RPBE//rev-vdW-DF2 predicts that the elementary step HCOOH* → CHOH* + O* on F-covered Ir(211) with 12.8 preadsorbed F atoms per nm² (in-plane cell area 1.09 nm²) (remark: not checked against measurements; the layer rearranges into a higher form than its reference, and a lower one may exist) has a reaction energy for separately adsorbed reactants and products of 0.68 eV.